Computed values

CrNi3 (P63/mmc) / MEAM (force field) (remark: not the ground state; without LO-TO splitting) / highest Γ-point phonon frequency: 278 1/cm
V2Fe3Al (P4/mmm) / PET-OMat-S (machine-learned potential) (remark: without LO-TO splitting) / highest Γ-point phonon frequency: 375 1/cm
AlAg5Zn2 (I4/mmm) / PET-OMAD-S (machine-learned potential) (remark: without LO-TO splitting) / highest Γ-point phonon frequency: 232 1/cm
YVO3 (Pm-3m) / r2SCAN (remark: doubtful; without LO-TO splitting) / highest Γ-point phonon frequency: 725 1/cm
Na3InCl6 (R-3) / PBEsol (remark: without LO-TO splitting) / highest Γ-point phonon frequency: 274 1/cm
Cs2LuScS4 (R-3m) / PBEsol (remark: without LO-TO splitting) / highest Γ-point phonon frequency: 332 1/cm
Zr3Ta3Si4 (Amm2) / PET-OMat-S (machine-learned potential) (remark: without LO-TO splitting) / highest Γ-point phonon frequency: 457 1/cm
ScWNi (Imma) / MACE-MPA-0 (machine-learned potential) (remark: without LO-TO splitting) / highest Γ-point phonon frequency: 188 1/cm
In5AlN4P2 (R3) / PET-OMAD-S (machine-learned potential) (remark: without LO-TO splitting) / highest Γ-point phonon frequency: 552 1/cm
V2Pd3Pt3 (Fmmm) / PBEsol (remark: without LO-TO splitting) / highest Γ-point phonon frequency: 244 1/cm
CdI2-type MgI2 (P-3m1) / LDA (remark: without LO-TO splitting) / highest Γ-point phonon frequency: 270 1/cm
HfMnIrRh (F-43m) / PBEsol (remark: without LO-TO splitting) / highest Γ-point phonon frequency: 207 1/cm
CdAuSb (P6_3mc) / MACE-MPA-0 (machine-learned potential) (remark: without LO-TO splitting) / highest Γ-point phonon frequency: 107 1/cm
CrFe3 (P-6m2) / BLYP (remark: without LO-TO splitting) / highest Γ-point phonon frequency: 313 1/cm
ZnHgSSe (P3m1) / MACE-MPA-0+D3(BJ) (machine-learned potential) (remark: without LO-TO splitting) / highest Γ-point phonon frequency: 291 1/cm
RbLuTe2 (P6_3/mmc) / BEEF-vdW (remark: without LO-TO splitting) / highest Γ-point phonon frequency: 144 1/cm